First-principles data

We ran rev-vdW-DF2 on the reaction SiF* → F* + Si* on Si-terminated tetragonal WSi2(112) precovered with 16.9 Si per nm² (simulation cell of 1.24 nm² in the surface plane) (remark: the layer has a lower arrangement that the search missed; the surface itself rearranges; counts from the reactant's rearranged layer) and found that its d<sub>TS</sub>(F-Si), breaking bond is 2.31 Å, its imaginary frequency of the transition state (magnitude, rigid slab) is 171 cm⁻¹, its transition-state net Bader charge of the adsorbate is -0.78 e and its zero-point energy contribution to the forward activation barrier is -0.03 eV.